rSCAN predicts that a two-dimensional structure of GaIn2Se3 has a VBM depth below vacuum of 6.17 eV.

r2SCAN+rVV10 predicts that a two-dimensional structure of SSe3W2 (remark: doubtful) has a VBM depth below vacuum of 5.64 eV.

GGA-PBEsol gives a sheet of Mo2SSe3 (-3% uniaxial strain along a shortest lattice vector) (remark: doubtful) a VBM depth below vacuum of 5.27 eV.

HSE06 gives a two-dimensional structure of SbScSeTe2 (+1.2% in-plane biaxial strain) (remark: doubtful) a VBM depth below vacuum of 6.17 eV.

PBE0@PBE predicts that a two-dimensional structure of BiGaSeTe2 has a VBM depth below vacuum of 6.16 eV.

revPBE gives a two-dimensional structure of tungsten disulfide (WS2) (+1% in-plane biaxial strain) a VBM depth below vacuum of 5.56 eV.

GGA-PBE predicts that a sheet of PtSe2 has a VBM depth below vacuum of 5.72 eV.

PBEsol+D3(BJ) gives a sheet of Be2SnSe6O a VBM depth below vacuum of 6.08 eV.

HSEsol gives a sheet of AsSbSeTe2 a VBM depth below vacuum of 5.33 eV.

r²SCAN predicts that a two-dimensional structure of NbReS6W has a VBM depth below vacuum of 5.92 eV.

r²SCAN predicts that a two-dimensional structure of arsenic triselenide (As2Se3) (uniaxially strained in-plane by +2.4%, normal to a shortest lattice vector, remaining dimensions unchanged) has a VBM depth below vacuum of 5.37 eV.

PBE+D3(BJ) predicts that a two-dimensional structure of Sb2SeTe2 (remark: doubtful) has a VBM depth below vacuum of 4.89 eV.